* Ag₃In₂ (space group P3̄m1): r²SCAN magnetic moment 0.00 μB per atom
* GaMg₃N (space group Pm3̄m): r²SCAN magnetic moment 0.00 μB per atom
* B₂CaMgO₅ (space group P2₁/c): HSE06 magnetic moment 0.00 μB per atom
* Ho2CoC (space group Immm): r²SCAN (remark: 4f moments left out) magnetic moment 0.00 μB per atom
* tetragonal tantalum (space group P4₂/mnm): r²SCAN magnetic moment 0.00 μB per atom
* orthorhombic zinc germanium nitride (space group Pna2₁): r2SCAN+D4 magnetic moment 0.00 μB per atom
* MgS₂Zn (space group P4̄m2): r2SCANh magnetic moment 0.00 μB per atom
* CaO₃ (space group Aea2): r²SCAN magnetic moment 0.00 μB per atom
* N₂NbO₂Ta (space group P2₁): r²SCAN magnetic moment 0.00 μB per atom
* Ca₂N₃V (space group C2/c): r2SCAN+rVV10 magnetic moment 0.00 μB per atom
* Ag₄O₃ (space group I4₁/amd): r²SCAN (remark: the magnetic order is undecided) magnetic moment 0.00 μB per atom
* O₃ScV (space group Ibca): r2SCAN+U (remark: the magnetic order is undecided) magnetic moment 0.40 μB per atom
* MgSe₃Zn₂ (space group Cmc2₁): HSE06 magnetic moment 0.00 μB per atom
* Ta3NbC4 (space group Cmmm): r²SCAN magnetic moment 0.00 μB per atom
* InSbTe (space group Pnma): r2SCAN+rVV10 magnetic moment 0.00 μB per atom
* GeTaY (space group P4/nmm): PBEsol magnetic moment 0.17 μB per atom
* Ru₂S₃Se (space group R3̄): r2SCAN+rVV10 magnetic moment 0.00 μB per atom
* KO₂Tb (space group P6₃/mmc): r2SCAN+rVV10 (remark: 4f moments left out) magnetic moment 0.00 μB per atom
* RuSi₂ (space group Cmce): r²SCAN magnetic moment 0.00 μB per atom
* Cl₂SSr₂ (space group P3̄m1): HSE06+D3 magnetic moment 0.00 μB per atom
* BrHSSr (space group P6₃mc): r2SCAN+rVV10 magnetic moment 0.00 μB per atom
* In2TeS4 (space group I4/m): HSEsol magnetic moment 0.00 μB per atom
* sulvanite Cu₃NbTe₄: r2SCAN+rVV10 magnetic moment 0.00 μB per atom
* TbAu2TlAs2 (space group P63/mmc): r²SCAN (remark: 4f moments left out) magnetic moment 0.00 μB per atom